Simulation summary

hybrid DFT (HSE06) predicts that Lu2Bi4O9 [C2/m] has a calculated smallest direct gap of 1.957 eV.

hybrid DFT (HSE06) predicts that Ba4BiTe2I [I4/mmm] has a calculated smallest direct gap of 1.152 eV and a hole mass (harmonic mean over directions) of 0.376 m_e.